Compound; Case; Theory; Remark; Result
pristine (0001) facet of α-phase Al2O3; "C atom (in CH3; bonded to 3 H, and to Al of the surface) of reacted ZnMe2 (split into CH3Zn (on O) and CH3 (on Al)), surface coverage 0.73 nm⁻²"; HSE06 ΔSCF on r2SCAN+rVV10 geometries; "not checked against measurements; other products may be lower"; core-level C 1s binding-energy shift (relative to C bonded to 3 H and Zn in gaseous ZnMe2) -2.07 eV
Ta(NMe2)5 adsorbed on Si(100)-(2×1), with one F on each dimer atom; molecular adsorbate, areal density 0.85 nm⁻²; r2SCAN+rVV10; at best metastable, as a reacted form is lower in r2SCAN+rVV10; "net Bader charge on the adsorbate 0.13 e; vacuum level shift on adsorption -1.84 eV"
amorphous In-Zn-O (In:Zn = 2:1); -; r²SCAN; a learned potential made the glass; "mean In-O bond length 2.179 Å; mean Zn-O bond length 2.013 Å; mean coordination number of In 5.47; mean coordination number of Zn 4.23; mean coordination number of O 3.79"
sphalerite-type ZnO with Cd occupying 41.7% of the cation sublattice; zero external stress, random alloy modelled by one Zn28Cd20O48 SQS; r2SCAN+rVV10; not checked against measurements; energy relative to the wurtzite phase 13.3 meV per formula unit